Simulation summary

compound & symmetry & system & functional & magnetic moment of Au (in the lowest state) [μB] & relaxation volume (in the lowest state) [Å³] & shortest Au-N distance (in the lowest state) [Å] & shortest Au-Ti distance (in the lowest state) [Å] \\
\hline
tetragonal dititanium nitride & P4_2/mnm, tetragonal & Au diffusion by exchange with a vacancy, occupying the Ti lattice site, associated with a missing Ti atom & r2SCAN & 0.0 & -1.1 & 2.38 & 2.70 \\